compound; symmetry; system; theory; result
ZnIr2Fe; No. 166; parallel spins; DFT (LDA); magnetic moment per atom 0.66 μB/atom
MgZnSi2P4O16; C2/m; -; HSE06+BSE; "Eb (lowest direct exciton) 1.164 eV; lowest optically allowed excitonic transition energy 5.632 eV; index of refraction n at a wavelength of 589 nm accounting for electron-hole attraction 1.703"
TiNiAl6; C2; -0.8% uniaxial strain along [100]; DFT-PBEsol; "DOS within ~0.4 eV of EF 0.412 states/eV per atom; strain energy Es 0.458 meV/atom; tension-positive uniaxial stress -1.316 GPa"
RuLu2LiO6; No. 12; -; DFT-PBEsol; "mass per unit volume 8.274 g/cm³; average nearest-neighbor distance 1.990 angstrom; unit cell dimension a 9.514 angstrom; unit-cell edge length b 5.307 angstrom; unit-cell edge length c 5.280 angstrom; interaxial angle β in the conventional cell 123.5 deg"
AgPd5; No. 12; under biaxial strain of +2% in the (001) plane; PET-OMat-S (machine-learned potential); V/N 16.0 A^3/atom
Mn5VTa4; No. 123; -; DFT-r2SCAN; V/N 13.6 A^3/atom
BaCaHf2O6; Amm2; -; SevenNet-l3i5 (machine-learned potential); lowest zone-center optical phonon frequency (negative if imaginary) -80.90 cm^-1
Co3Pu; No. 166; under biaxial strain of +1.5% in the (0001) plane, other dimensions fixed; DFT-r2SCAN; magnetic moment per atom 2.01 μB/atom